Computed values

According to r²SCAN, a Zn atom (bonded to 3 O; to 4 O without the defect; 2.58 Å from the defect) at an O vacancy (charge 0; the missing O was bonded to 1 In, 1 Ga and 2 Zn; nearest metals Ga at 1.7 Å, In at 1.8 Å, Zn at 2.5 Å, Zn at 2.6 Å and Ga at 3.4 Å) in a-InGaZnO4 obtained at a quenching rate of 270 K ps⁻¹ (remark: not checked against measurements; a learned potential made the glass; with the core hole its sign may differ) has a Zn 1s BE shift (initial state only) vs. mean Zn BE of the defect-free film of 0.09 eV and an initial-state Zn 1s core-level binding energy shift relative to the same atom in the defect-free structure of 0.71 eV.